Simulation summary

- amorphous In-Zn mixed oxide with a molar In-to-Zn ratio of 5:1, In atom (bonded to 6 O; 3.03 Å from the defect) at interstitial H (charge -1; as H on metal; nearest metals In at 1.9 Å, In at 1.9 Å, In at 2.1 Å, In at 3.0 Å and In at 3.2 Å): r2SCAN (remark: not checked against measurements; a learned potential made the glass; usually not the lowest form at this charge; without the cell's charged background, about 0.2 eV higher per unit of positive charge; with the core hole its sign may differ) initial-state In 1s binding energy relative to the average for indium in the defect-free film -0.12 eV, initial-state In 1s core-level binding energy shift relative to the same atom in the defect-free structure 0.01 eV
- cubic indium oxide, Nb_In, 24d site, 6-fold O coordination, mean distance 2.19 Å: HSE06 shortest Nb–O bond length, q = +2 1.94 Å, off-center displacement of Nb (charge state +2) 0.03 Å
- amorphous InGaZnO4, In atom (neighbours O at 2.05, 2.11, 2.22, 2.25, 2.27 and 2.61 Å; nearest metal Zn at 3.04 Å; 2.66 Å from the defect) at interstitial H (charge +1; as a hydroxyl; nearest metals Ga at 2.4 Å, In at 2.5 Å, In at 2.7 Å, In at 2.9 Å and In at 3.0 Å): r2SCAN (remark: not checked against measurements; a learned potential made the glass; without the cell's charged background, about 0.2 eV higher per unit of positive charge; with the core hole its sign may differ) initial-state In 1s binding energy relative to the average for indium in the defect-free film 0.29 eV, initial-state In 1s core-level binding energy shift relative to the same atom in the defect-free structure 0.38 eV
- B–N bond cleavage in B(OH)2-NHSiH3 (a cluster model of SiBN) by OH⁻ in aqueous solution, 3 extra explicit H2O, [etchant] = 1 M, associative pathway: ωB97M-V/SMD//B3LYP-D4 (remark: this method missed its lab check) relative electronic energy of the product complex (separated reactants set to zero) -76.2 kJ mol⁻¹
- monoclinic hafnium oxide, C_O–Si_Hf pair, charge +1, spin 1/2, on the O site with 4 Hf at a mean 2.20 Å, about C1 symmetry, nucleus: O with 3 Hf at 2.01 to 2.13 Å, 3.13 Å from the atom with the most spin: PBEsol on HSE06 geometries (remark: this charge is never the stable one) a_iso(¹⁷O) -2.91 MHz, ¹⁷O anisotropic hfi parameter (A∥ − a)/2 -2.08 MHz, eQV_zz/h at the ¹⁷O nucleus 0.37 MHz, spin density integrated over the atom's Voronoi cell 0.016 electrons
- mono-F-terminated Si(100)-(2×1) (one F bonded to each dimer atom), etch step (*Si)2(*SiF)Si• + COF2(g) → (*Si)2(*SiF)SiF + COF(g) (the dangling bond taking F from COF2), 1.18 nm² supercell: rev-vdW-DF2//r2SCAN+rVV10 (remark: not checked against measurements) energy of adsorption before the reaction step (negative if bound) -0.34 eV, energy change of reaction, separated reactants to products after desorption -0.38 eV, ΔE_rxn (separated reactants → adsorbed products, before desorption) -0.65 eV, desorption energy (E_des) of the gas-phase product 0.28 eV
- an isolated pair of neutral Be and N atoms, lowest electronic state found, head-on collision, by centre-of-mass energy: scalar-relativistic r2SCAN (remark: not checked against measurements) distance of closest approach at 1 eV 1.126 Å, distance of closest approach at 3 eV 1.050 Å, distance of closest approach at 10 eV 0.913 Å, distance of closest approach at 30 eV 0.732 Å, distance of closest approach at 100 eV 0.4734 Å, distance of closest approach at 300 eV 0.3048 Å
- acetic acid adsorbed on α-cristobalite SiO2(101) with 2.4 OSiMe3 and 2.4 OH per nm², coverage 0.61 × 10¹⁴ cm⁻², molecular state: CCSD(T)-corrected RPA+rSE//r2SCAN+rVV10 (remark: not checked against measurements; distant slab atoms move, so it may depend on the cell's size; one of several forms of this termination; at best metastable, as a reacted form is lower in r2SCAN+rVV10) E_slab+ads − E_slab − E_ads,free -0.77 eV
- Ta(CH3NCH2)(N(CH3)2)4 adsorbed on Si-terminated TaSi2(10-12): rev-vdW-DF2 max. C-N bond length (adsorbate) 1.49 Å
- monoclinic zirconia, N_O–V_O pair, charge -1, on the O site with 4 Zr at 2.15 to 2.27 Å, atom: Zr with 5 O at 2.08 to 2.25 Å and 1 N at 2.14 Å, 2.1 Å from the defect: PBEsol ΔSCF on r2SCAN geometries (remark: such values missed their lab check, which had only other elements) Zr 3d core-level shift (CLS) referenced to the ideal bulk crystal -1.23 eV
- gas-phase conversion of SiHCl3 to SiHCl2NHNH2 via protonolysis by N2H4 with release of HCl: ωB97M-V//ωB97X-D3(BJ) enthalpy change from reactants to products at 298 K 17.1 kJ mol⁻¹, ΔG_rxn (100 °C, 1 bar) 19.0 kJ mol⁻¹, ΔG_rxn (200 °C, 1 bar) 19.5 kJ mol⁻¹, ΔG_rxn (300 °C, 1 bar) 19.8 kJ mol⁻¹, ΔG_rxn (400 °C, 1 bar) 20.0 kJ mol⁻¹
- N2O on θ-TaN(0001) carrying a complete NH overlayer in the lattice sites of the next N layer, coverage 1.12 per nm², reacted: split into N2 (unbound) and O (on Ta), 1 N-O bond opened: rev-vdW-DF2 (remark: not checked against measurements; an idealized termination; other products may be lower) energy of reactive adsorption from the gas phase, negative for exothermic adsorption -2.53 eV
- clean Cu(100), C atom (bonded to H and 2 C, and to Cu of the surface; one of 3 alike) of intact adsorbed pyridine, at a coverage of 0.99/nm²: r2SCAN on r2SCAN+rVV10 geometries ground-state partial charge on C from Bader analysis -0.04 e, Bader charge on core-ionised C, counting the hole's positive charge -1.27 e, Bader electrons gained by the adsorbate upon core-hole creation (overestimates the charge transfer) 0.98, full span of initial-state C 1s XPS shifts within the set of like atoms (highest − lowest) 0.08 eV
- gas-phase fragmentation of the Ru(NH2)⁻ anion to Ru⁻ + NH2: ωB97M-V//ωB97X-D3(BJ) (remark: not checked against measurements; a ground state's spin is unsure; spin-contaminated; an atom's spin-orbit lowering may be too small) energy change on dissociation at 0 K 2.61 eV
- elementary step cyclo[CH(O)CH2CH2CHCHCH]* + O* -> cyclo[CCHCH(O)CH2CH2CH]* + OH* on the W(110) surface: harmonic transition-state theory on optB88-vdW//rev-vdW-DF2 (remark: the same calculation in rev-vdW-DF2 missed its lab check on barriers) lg(k_f/s⁻¹) at 200 °C, site-normalised, unit coverages -2.1, lg(k_f/s⁻¹) at 300 °C, site-normalised, unit coverages 0.6, lg(k_f/s⁻¹) at 400 °C, site-normalised, unit coverages 2.5, 300 °C reverse rate constant per site at unit coverages, log10(k/s⁻¹) 6.6
- S at the Σ3 (112)[1-10] symmetric tilt grain boundary in fcc Ir, one solute atom per 0.72 nm²: RPBE (remark: only its sign in r2SCAN was checked against measurements) Δ(2γ_int) per solute atom in the Rice-Wang model, solute in the as-cleaved position (negative = embrittling) -2.35 eV